Simulation summary

formula & symmetry & method & result \\
\hline
KCeAgS3 & No. 63 & r2SCAN+rVV10 & effective electron mass in the a direction 35 m0 \\
Ba2Ag2SbAs & No. 187 & r2SCAN+rVV10 & electron eff. mass (ab plane) 0.066 m0; c-axis electron effective mass 0.43 m0 \\
Ba4AlNbO8 & No. 14 & DFT-r2SCAN & conduction-band effective mass along b 0.66 m0; effective electron mass in the a direction 13 m0 \\
RbNa2LiCl4 & No. 63 & r2SCAN+rVV10 & conduction-band effective mass along b 0.43 m0; effective electron mass in the a direction 0.43 m0; c-axis electron effective mass 0.44 m0 \\